DFT results

Crystal & Functional & Remark & Energy of adsorption from the free atom (negative for stable adsorption) [eV] \\
\hline
a single W adatom on Cu(100) under 3% of biaxial compression & RPBE & the same calculation in r2SCAN+rVV10 missed its lab check on metal adatoms; the adatom is metastable, as it's lower once it enters or rearranges the surface; functionals disagree on its spin & -2.994 \\
Mn/Ni(111) (single adatom, 1.5% biaxial compression) & RPBE & the same calculation in r2SCAN+rVV10 missed its lab check on metal adatoms & -2.912 \\
single In adatom on the W(110) surface & RPBE & the same calculation in r2SCAN+rVV10 missed its lab check on metal adatoms & -2.606 \\
single Co adatom on the Ta(100) surface & RPBE & the same calculation in r2SCAN+rVV10 missed its lab check on metal adatoms & -4.770 \\
single Bi adatom on the Au(100) surface & PBEsol & the same calculation in r2SCAN+rVV10 missed its lab check on metal adatoms & -3.848 \\
a single W adatom on Rh(111) under 1.5% of biaxial tension & r2SCAN+rVV10 & this method missed its lab check on metal adatoms; the slab's magnetism may be an artefact & -6.541 \\
Mo/Ti(0001) (single adatom, 3% biaxial compression) & PBEsol & the same calculation in r2SCAN+rVV10 missed its lab check on metal adatoms; probably depends on the cell's size; the program warned about an electronic state; functionals disagree on its spin; the clean slab's structure differs between functionals & -5.840 \\